DFT results

triclinic C10H4Fe2O7S (P-1, No. 2)
functional: r2SCAN+rVV10
distance to the next valence band: 0.02 eV

orthorhombic Cs2Mg3S4 (Ibam, No. 72)
functional: r2SCAN+rVV10
distance to the next valence band: 0.02 eV

trigonal W2MoSe4S2 (P3m1, No. 156)
functional: r2SCAN+rVV10
distance to the next valence band: 0.17 eV

Rb2(C6HO4Cl2)2(C6H2O4Cl2)·6H2O (P-1)
functional: r2SCAN+rVV10
distance to the next valence band: 0.04 eV

BaLaAuTeSe2 (Cmcm)
functional: r2SCAN+rVV10
distance to the next valence band: 0.08 eV

tetragonal Nb2Rh2GaBi (I-42d, No. 122)
functional: r2SCAN
distance to the next valence band: 0.00 eV

Ba4NiO6 (R-3c)
functional: r2SCAN+U
distance to the next valence band: 0.00 eV

tetragonal NaAg2PO4 (I-42m, No. 121)
functional: r2SCAN
distance to the next valence band: 1.45 eV

Ra3HgGe2O8 (P-3m1)
functional: r2SCAN
distance to the next valence band: 0.00 eV

CO2 (R-3c)
functional: r2SCAN+rVV10
distance to the next valence band: 0.00 eV

tetragonal RbSrI2Cl (P4/mmm, No. 123)
functional: r2SCAN+rVV10
distance to the next valence band: 0.22 eV

monoclinic SrCaCdO2Cl2 (Cm, No. 8)
functional: r2SCAN
distance to the next valence band: 0.06 eV

monoclinic silver metavanadate (P2_1/m, No. 11)
functional: r2SCAN
distance to the next valence band: 0.00 eV

RbHgSbSe3 (P21/c)
functional: r2SCAN+rVV10
distance to the next valence band: 0.00 eV

tetragonal MgHg2CdS4 (I-42m, No. 121)
functional: r2SCAN+rVV10
distance to the next valence band: 0.00 eV

trigonal BaSrZnF6 (P-31c, No. 163)
functional: r2SCAN
distance to the next valence band: 0.00 eV

Ca3O2(SO4) (Cmc21)
functional: r2SCAN
distance to the next valence band: 0.40 eV

triclinic C6H4N3Cl (P-1, No. 2)
functional: r2SCAN+rVV10
distance to the next valence band: 0.14 eV

trigonal Cs3HF2 (P-3m1, No. 164)
functional: r2SCAN+rVV10
distance to the next valence band: 2.63 eV

monoclinic Na2CaThSe4 (P2/m, No. 10)
functional: r2SCAN+rVV10
distance to the next valence band: 0.00 eV

trigonal Cs3TlZn2Br8 (P-3m1, No. 164)
functional: r2SCAN+rVV10
distance to the next valence band: 0.46 eV

tetragonal Ba4BiAsO (I4mm, No. 107)
functional: r2SCAN+rVV10
distance to the next valence band: 0.00 eV

trigonal RbLiZrF6 (P-31c, No. 163)
functional: r2SCAN
distance to the next valence band: 0.00 eV

C5H10N10O2 (P-1)
functional: r2SCAN+rVV10
distance to the next valence band: 0.07 eV

triclinic C20H14O4 (P-1, No. 2)
functional: r2SCAN+rVV10
distance to the next valence band: 0.13 eV

monoclinic AgCdInSe3 (Cm, No. 8)
functional: r2SCAN+rVV10
distance to the next valence band: 0.32 eV

tetragonal Cd2PAt (I-42d, No. 122)
functional: r2SCAN+rVV10
distance to the next valence band: 0.00 eV

trigonal zirconium molybdate (P-3m1, No. 164)
functional: r2SCAN
distance to the next valence band: 0.00 eV

Rh(SH)S (R3m)
functional: r2SCAN+rVV10
distance to the next valence band: 0.33 eV

BaHg(SeO4)2 (R-3)
functional: r2SCAN
distance to the next valence band: 0.11 eV

monoclinic Cs3LaTm2Se6 (C2/m, No. 12)
functional: r2SCAN+rVV10
distance to the next valence band: 0.00 eV

C13H15NO3 (Cc)
functional: r2SCAN+rVV10
distance to the next valence band: 0.00 eV